First-principles data

GGA-PBEsol run on indium nitride (InN) (P63mc), wurtzite structure, in shear on (0001) along [1-100], other stresses relaxed finished: τ_true at shear strain γ = 1.4% = 0.67 GPa, τ_true at shear strain γ = 3.5% = 1.67 GPa, τ_true at shear strain γ = 7% = 3.29 GPa, τ_true at shear strain γ = 10.5% = 4.80 GPa, τ_true at shear strain γ = 14% = 6.14 GPa, τ_true at shear strain γ = 17.5% = 7.30 GPa
RPBE on rescaled r2SCAN geometries run on titanium disilicide (TiSi2) (Fddd), isolated [001] nanowire with a diameter of 0.43 nm, made, with a the shortest axis and c the longest, 9 atoms per repeat, as Ti3Si6, 300 K, current along the wire (remark: not checked against measurements; partly reconstructed from the ideal cut) finished: ballistic electrical conductance for a chemical potential shift of -0.2 eV = 0.501 G₀, ballistic electrical conductance for a chemical potential shift of -0.1 eV = 0.489 G₀, ballistic electrical conductance for a chemical potential shift of +0.1 eV = 0.454 G₀, ballistic electrical conductance for a chemical potential shift of +0.2 eV = 0.216 G₀
GGA-PBEsol run on rhenium (Re) (P63/mmc), in tension along [2-1-10], other stresses relaxed (remark: in r2SCAN the structure is unstable, or nearly so, even before it's strained; the structure may change to another form before the highest stress) finished: tensile stress (true) at 10% extension = 21.8 GPa, tensile stress (true) at 12.5% extension = 22.8 GPa, tensile stress (true) at 14% extension = 23.1 GPa, tensile stress (true) at 15% extension = 23.0 GPa, tensile stress (true) at 15.6% extension = 22.7 GPa, tensile stress (true) at 16.2% extension = 22.1 GPa
r²SCAN run on ditungsten carbide (W2C) (P-31m), nitrogen trapped by the carbon vacancy, the lowest of the inequivalent C sites, N next to 6 W finished: N Bader charge = -1.68 e, N Bader volume = 8.5 Å³
r2SCAN+rVV10//rev-vdW-DF2 run on cleavage of SiH3CH3* into SiH2CH3* + H* on a CoSi2(111) slab terminated by Si and pre-covered by 6.3 CH2CHCH2 per nm², 1.12 nm² cell (remark: the same calculation in rev-vdW-DF2 missed its lab check on clean surfaces' barriers; the surface itself rearranges; the layer rearranges into a higher form than its reference, and a lower one may exist; the search may have missed a lower arrangement of the layer; no saddle was found on the path) finished: maximum energy along the proposed path relative to the separately adsorbed products = 1.81 eV
r²SCAN run on GaAs (F-43m), O on As's site at the Ga core of the Frank partial of vacancy type, Burgers vector 1/3⟨111⟩, line along ⟨110⟩, fault plane (111), lowest core structure found, one defect per 16.0 Å of line (remark: this method missed its lab check in Si; includes the potential of a charged line, which depends on the cell) finished: dislocation binding energy of the defect with charge +1, positive if attractive = 0.94 eV, dislocation binding energy of the defect with charge -1, positive if attractive = 1.43 eV
HSE06 on r2SCAN geometries run on an extra Al atom in amorphous Ge2As3Se5, charge +1, Fermi level at mid-gap, mean over cells' lowest sites (remark: not checked against measurements; a learned potential made the glass; the guest binds to a flaw of the glass in some cells) finished: incorporation energy relative to an isolated Al atom = -4.57 eV
HSE06 run on an N vacancy near the interface of Si3N4 on the polar faces of Al0.25Ga0.75N, 1.5 Å into the amorphous Si3N4 from interface 1, the metal face, (0001), of Al0.25Ga0.75N against Si3N4, at a site bonded to 1 Ga + 2 Si (remark: one site in one model; the defect moves or rebonds away from this site; this method missed its lab check) finished: Fermi contact coupling of 69Ga at the atom carrying the most spin, charge state 0 = 1790.3 MHz
transition-state theory with Eckart tunneling on PW6B95-D3(BJ)//ωB97X-D3(BJ) run on gas-phase reaction between SiCl(CH3)3 and SiHCl yielding the insertion product CH3SiHClSiCl(CH3)CH3 (remark: the same calculation in ωB97M-V missed its lab check on rates; may be far slower at low pressure) finished: decadic logarithm of the reaction rate constant in cm³ per molecule per second at 100 °C in the high-pressure limit = -22.6, decadic logarithm of the reaction rate constant in cm³ per molecule per second at 200 °C in the high-pressure limit = -21.0, decadic logarithm of the reaction rate constant in cm³ per molecule per second at 300 °C in the high-pressure limit = -19.9, decadic logarithm of the reaction rate constant in cm³ per molecule per second at 400 °C in the high-pressure limit = -19.2
r²SCAN run on alpha-aluminum oxide (R-3c), P_O, charge 0, C2 symmetry finished: average distance between the defect P atom and 2 neighboring Al atoms = 2.105 angstrom, total magnetic moment (spin contribution) = 1 Bohr magnetons
r²SCAN run on diffusion of silicon along the Σ5 (310)[001] symmetrical tilt grain boundary in body-centered cubic tungsten (remark: this method missed its lab check) finished: E(substitutional Si) − E(most stable Si state there) = 0.07 eV, Si interstitial(cy) energy relative to the Si ground-state configuration there = 0.00 eV
optB88-vdW//rev-vdW-DF2 run on the reaction SiH4* → SiH3* + H* on Mo(110) precovered with 6.2 I per nm², 1.12 nm² cell (remark: the same calculation in rev-vdW-DF2 missed its lab check on clean surfaces' barriers; the layer rearranges into a higher form than its reference, and a lower one may exist; it may split as it lands; the saddle is mainly another motion than the bond's breaking) finished: E_a from the adsorbed reactant = 0.06 eV
r2SCAN+rVV10 with HSE06 band edges run on 2H-molybdenum ditelluride, Mn_i (remark: a lower state may be missing; a charge may not be stable; a further charge may be stable) finished: highest stable charge state = 1 e, lowest stable defect charge state = 0.00 e
DD-RSH-CAM run on 2H-MoS2 (P63/mmc), Re on Mo's site (remark: spin-orbit coupling matters here, and is left out; less sure for a partly filled d or f shell) finished: (+1/0) charge transition level below the CBM = 0.46 eV
GGA-PBEsol run on 8-formula-unit perovskite SrZrO3 cell containing 1 Zn and 2 Ta in place of Zr atoms, lowest arrangement found, stress-free, space group P-1, pseudocubic axes a ≤ b ≤ c, single domain at 0 K and fixed strain (remark: the same calculation in r2SCAN+rVV10 missed its lab check) finished: average static dielectric constant = 42.0, ε_s along a = 38.8, static permittivity ε_b = 44.3, ε_c(0) = 43.0
HISS run on O vacancy with added H and OH near the interface of SiO2 on Si(001) (model 3), 0.4 Å into the amorphous SiO2 from interface 1 (remark: one site in one model; one charge is only metastable; a lower structure may be missing; its depth differs with its charge; the same calculation in HSE06 missed its lab check) finished: thermodynamic transition level ε(+2/0) relative to the Si valence band maximum = -0.44 eV
GGA-PBEsol run on sinoite (disilicon dinitride oxide), vanadium hopping between interstitial positions, path: the lowest for long-range travel along one line, charge +2 (remark: a rival form or path lies close; the supercell may bias an open shell's anisotropy; not checked against measurements) finished: rate of change of the diffusion barrier with equibiaxial tensile strain in the (001) plane = -109 meV/%, strain sensitivity of the diffusion (migration) barrier, ∂E_m/∂ε, uniaxial stress along [100], tension positive = 10 meV/%
transition-state theory on r2SCAN+rVV10 run on (101) face of low cristobalite (SiO2) bearing 4.9 F atoms per nm², etch step (*O)2SiF2 + Cl2(g) → (*O)SiClF2 + *OCl (Cl2 breaking the Si-O back bond; once the site has reacted with 1 HF), 1.63 nm² cell (remark: this method missed its lab check on barriers; a higher saddle may lie on the way; a lower path may exist) finished: log₁₀ of the barrier-crossing rate (s⁻¹ per free site) from the gas phase at 25 °C and 1 Torr = -39.4, log₁₀ of the barrier-crossing rate (s⁻¹ per free site) from the gas phase at 250 °C and 1 Torr = -21.6, log₁₀ of the barrier-crossing rate (s⁻¹ per free site) from the gas phase at 600 °C and 1 Torr = -12.0, log10 k (k in s⁻¹, reaction from the adsorbed state, 25 °C) = -34.1, log10 k (k in s⁻¹, reaction from the adsorbed state, 250 °C) = -14.7, log10 k (k in s⁻¹, reaction from the adsorbed state, 600 °C) = -4.4
harmonic transition-state theory on optB88-vdW//rev-vdW-DF2 run on cleavage of Si3H8* into SiH3SiHSiH3* + H* on a Mo3Si(110) slab terminated by Si and pre-covered by 3.7 PF3 per nm², 1.35 nm² cell (remark: the same calculation in rev-vdW-DF2 missed its lab check on clean surfaces' barriers; the barrier may be too high, as the path starts above the reactants' lowest state; the layer rearranges into a higher form than its reference, and a lower one may exist) finished: base-10 logarithm of the reaction probability per incident gas molecule at 300 °C, if not blocked by the layer = -3.3
GGA-PBEsol run on β-Si3N4(0001) with 6.0 NH2/nm² and 6.0 NH/nm², band of the skeletal bend at Si bonded to C, N and two O (mixed with the Si-C stretch of C bonded to two C and Si; the highest in wavenumber of 3 such; one mode per cell) at the reacting site after the step N-H* + SiPh(OMe)3 → N-SiPh(OMe)2* + MeOH, 1.5 nm² cell (remark: not checked against measurements; the product may have lower forms; rough, from few k-points) finished: infrared band strength per cell, summed over the two in-plane axes = 170 km/mol
r2SCAN+rVV10 with HSE06 band edges run on Al2SbAs (P-4m2), Cr_Al, an ordered alloy (remark: such peaks were too low in GaN; this method missed its lab check on levels) finished: peak photon energy emitted if hole capture by the -1 charge state is radiative = 0.85 eV
binary-encounter-Bethe (BEB) theory on Hartree-Fock orbitals with an ωB97M-V threshold run on gaseous Ge(SH)3, name: tris(sulfanyl)germanium (remark: this method missed its lab check) finished: maximum total EI cross section = 15.2 Å²
r2SCAN-D4/SMD//B3LYP-D4 run on the aqueous cleavage of the Ge-O bond of Ge(OH)3-OGe(OH)3 (a cluster model of GeO2) by water, 6 further explicit waters, in pure water, associative path (remark: this method missed its lab check; in ωB97M-V/SMD it lies below a neighboring minimum, so is no barrier from that side) finished: Gibbs energy ΔG of transition state 2 (transfer of hydrogen) relative to the infinitely separated reactants at 25 °C = 8.1 kJ/mol, ΔG‡ for H transfer via TS3 measured from the separated reactants at 25 °C = 11.2 kJ/mol
PBEsol on r2SCAN+rVV10 geometries run on anatase TiO2 with 1 Mg for Ti and 2 Sb for Ti in 16 formula units, lowest arrangement found, stress-free, space group C2, the ideal anatase cell's axes a ≤ b (remark: not checked against measurements) finished: avg. Mg Born effective charge (BEC, aa component) = 2.49 e, average Mg Born charge Z* parallel to b = 2.49 e, mean Born effective charge Z*_cc of Mg = 2.33 e, avg. O Born effective charge (BEC, aa component) = -2.92 e, average O Born charge Z* parallel to b = -2.92 e, mean Born effective charge Z*_cc of O = -2.61 e
r2SCAN+rVV10 run on Zr on Pt's site in free-standing monolayer 1T-PtSe2 (remark: not checked against measurements) finished: formation energy when neutral (from hcp Zr and fcc Pt) = -2.85 eV
r2SCAN ΔSCF on r2SCAN+rVV10 geometries run on clean Co(0001), C atom (in CH3; bonded to 3 H, and to 3 Co of the surface) of reacted ZnMe2 (split into CH3Zn (on Co) and CH3 (on Co)), coverage 1.19 per nm² (remark: its lab check passed, but had no case like this; other products may be lower) finished: binding energy of the C 1s photoemission line (zero at the Fermi level, calibrated using one measured line) = 283.74 eV
r2SCAN-D4//ωB97X-D3(BJ) run on RuOF3 + GeH3F abstraction channel of the gas-phase RuOF4 + GeH3 reaction (remark: the same calculation in ωB97M-V missed its lab check on transition metals' reaction enthalpies) finished: enthalpy of reaction at 298 K = -193.7 kJ/mol
DD-PBE0 on HSE06 geometries run on 4H-silicon carbide, Rh_i, 4H polytype, charge +1, spin 1, about C3v symmetry, nucleus: Si with 4 C at 1.85 to 1.88 Å, 4.0 Å from the atom with the most spin, mean of 3 alike (remark: the ground state is unsure) finished: net unpaired spin inside the atomic Voronoi polyhedron = 0.031 electrons
HSE06 on r2SCAN+rVV10 geometries run on Hf0.5Zr0.5O2 in the centrosymmetric orthorhombic Pbcn structure with aluminum substituting for 6.25% of the cations and chlorine for 3.12% of the anions, stress-free, one quasi-random Hf15Zr15Al2O62Cl2 cell (remark: not checked against measurements) finished: ΔE vs. Pca2_1 = -6.0 meV per formula unit
ωB97X-D3(BJ) run on gas-phase transition state leading from PtCl2(CO)2 and H2S to the oxidative-addition product PtH(SH)Cl2(CO)2, singlet path finished: r_S–H (breaking bond) = 1.68 angstrom, Mayer bond order of the breaking S–H bond = 0.44, length of the developing platinum–sulfur bond = 2.37 angstrom, forming-bond Pt-S Mayer BO = 0.71, length of the developing platinum–hydrogen bond = 1.67 angstrom, forming-bond Pt-H Mayer BO = 0.49
DD-r2SCAN run on wurtzite aluminum nitride (P63mc), S_N-Ge_Al, in its lowest form at each charge (remark: not checked against measurements) finished: minimum principal component of the elastic dipole tensor, charge state -1, Fermi level at the valence band maximum (positive for expansion) = 28.4 eV, median eigenvalue of P_ij for q = -1 and E_F = E_v (positive = lattice expansion) = 28.6 eV, P_max(q = -1, E_F = E_VBM), largest eigenvalue of the elastic dipole tensor (positive = expansion) = 33.6 eV
PBEsol ΔSCF on r2SCAN geometries run on W(001)/o-Hf0.5Zr0.5O2/W(001) heterostructure with excess O at an areal density of 6.0 nm⁻², W atom (bonded to 2 O at 2.07 to 2.20 Å and 6 W at 2.52 to 3.19 Å; 2.1 Å from the defect's centre; in the electrode's outer plane that the polarization points away from) at an O vacancy (1.4 Å outside the electrode's outer plane that the polarization points away from) in a stack (remark: atoms' shifts narrowly missed their lab check; one small model of the interface; the stack has a lower, rebuilt form; atoms move off their sites; the defect has rebonded away from its first site) finished: W 4f core-level shift relative to the same atom in the defect-free structure = -0.08 eV, initial-state W 4f binding energy shift relative to the same atom in the defect-free structure = -0.01 eV, core-hole screening contribution to the W 4f shift with respect to the same atom in the absence of the defect = -0.07 eV